DFT results

At the optB88-vdW//rev-vdW-DF2 level, the reaction RuO(PhEt)* → Ru(PhEt)* + O* on Ru(0001) (PhEt: ethylbenzene) (remark: this method puts whole depositions too far uphill) shows a reaction energy (each species adsorbed separately) of -0.57 eV.